Simulation summary

Calculations on indium gallium nitride (In₃GaN₄) (space group P3m1) with DFT-PBEsol yield a frequency of the lowest Γ-point optical mode (negative values denote imaginary frequencies) of 63.97 cm^-1, a mean κ_lat (T = 300 K) of 57.56 W m-1 K-1, a κ_lat ⊥ c at 300 K of 63.32 W m-1 K-1, a c-axis lattice thermal conductivity at 300 K of 46.03 W m-1 K-1 and an average κL at 300 K (isotopically pure) of 58.58 W m-1 K-1.

Calculations on magnesium gallium lead nitride (MgGa₂PbN₄) (space group I4̄2m) with DFT-PBEsol yield a calculated lowest direct bandgap of 0.535 eV.

Calculations on GaS (space group R3m) with rev-vdW-DF2 yield a formation energy of -0.74 eV/atom. In experiments on GaS (hexagonal, P63/mmc), the formation enthalpy is -209.2 kJ/mol (298 K).

Calculations on Hf₂S₂SeTe (space group P3m1) with rVV10 yield a density of electronic states g(E) within roughly 0.2 eV on either side of the Fermi level of 0.253 states/eV per atom, an arithmetic mean of the Voigt and Reuss shear moduli of 21.50 GPa, a polycrystalline Young's modulus (Hill) of 53.37 GPa, an elastic constant C11 of 103.6 GPa, an elastic constant C12 of 20.06 GPa and an elastic constant C13 of 11.97 GPa.